Task: estimate the DFT-LDA result for trigonal In2NAs in P3m1 (using the In2NP cell parameters).
Answer: softest optical mode frequency at q = 0 (negative if unstable) 35.12 cm-1

Task: estimate the revPBE result for InGaAsSb in R3m (+3.6% biaxial strain in the (0001) plane).
Answer: softest optical mode frequency at q = 0 (negative if unstable) 42.36 cm-1

Task: estimate the r²SCAN result for hexagonal CaGa2P2 in P6_3/mmc.
Answer: softest optical mode frequency at q = 0 (negative if unstable) 60.84 cm-1

Task: estimate the GGA-PBEsol result for hexagonal NaCdP in P6_3mc.
Answer: softest optical mode frequency at q = 0 (negative if unstable) 32.11 cm-1

Q: What does optB88-vdW give for trigonal Al2PSb in P3m1?
A: The softest optical mode frequency at q = 0 (negative if unstable) is 68.39 cm-1.

Task: estimate the GGA-PBEsol result for PtPdSi in I-4m2.
Answer: softest optical mode frequency at q = 0 (negative if unstable) 175.4 cm-1

Q: What does DFT-LDA give for TiS2 in P-3m1?
A: The softest optical mode frequency at q = 0 (negative if unstable) is 183.8 cm-1.

Task: estimate the MACE-MPA-0 (machine-learned potential) result for trigonal Ru2IrCo in P3m1.
Answer: softest optical mode frequency at q = 0 (negative if unstable) 38.66 cm-1

Task: estimate the PET-OMat-S (machine-learned potential) result for cubic Ca6BiPbN2 in Fm-3m.
Answer: softest optical mode frequency at q = 0 (negative if unstable) 67.71 cm-1

Task: estimate the PET-OMAD-S (machine-learned potential) result for CuTaSe3 in Amm2.
Answer: softest optical mode frequency at q = 0 (negative if unstable) 53.82 cm-1

Task: estimate the PET-MAD-S 1.6 (machine-learned potential) result for hexagonal HfZrN2 in P-6m2 ((0001) biaxial strain, ε_∥ = -3.6%, ε_⊥ = 0).
Answer: softest optical mode frequency at q = 0 (negative if unstable) 178.2 cm-1

Task: estimate the SevenNet-0 (machine-learned potential) result for RuCo2PtSi4 in R-3m (remark: doubtful: it relaxed to a cell whose proportions differ from the given one's by over 8%).
Answer: softest optical mode frequency at q = 0 (negative if unstable) 77.78 cm-1

Task: estimate the MS2 result for a sheet of InBiPBr (+4% biaxial strain in its plane).
Answer: softest optical mode frequency at q = 0 (negative if unstable) 56.90 cm-1

Q: What does GGA-PBEsol give for monoclinic B3PAsSb in Cm?
A: The softest optical mode frequency at q = 0 (negative if unstable) is 146.3 cm-1.

Task: estimate the PET-MAD-S 1.6 (machine-learned potential) result for NiSi2 in Fm-3m.
Answer: softest optical mode frequency at q = 0 (negative if unstable) 325.0 cm-1

Task: estimate the PET-OMat-S+D3(BJ) (machine-learned potential) result for hexagonal WMoS4 in P-6m2 ((0001) plane strained biaxially by +2%).
Answer: softest optical mode frequency at q = 0 (negative if unstable) 25.51 cm-1